Simulation summary

Crystal, Case, Theory, Remark, "Orders of magnitude in uptake-rate ratio, oxidized Cu over Si₃N₄, at 150 °C", "Orders of magnitude in uptake-rate ratio, oxidized Cu over Si₃N₄, at 250 °C", "Orders of magnitude in uptake-rate ratio, oxidized Cu over Si₃N₄, at 350 °C"
Cu2O(100) with 5.6 bridging OH per nm² (a model of copper's native oxide) versus amorphous Si3N4 with 4.3 NH2 and 4.3 NH per nm², "initial uptake of bis(acetylacetonato)dioxomolybdenum with no inhibitor, p_precursor = 10 Pa", transition-state theory on r2SCAN+rVV10 (no better than guessing on published processes), "this method missed its lab check on sticking probabilities; first steps on ideal surfaces, not a film's selectivity; one patch of a glass that a learned potential made; the slab has a lower form; this approach missed its lab check on selectivity; uptake on Si3N4 may be too low; uptake on oxidised Cu may be too high", 1.2, 2.2, 2.3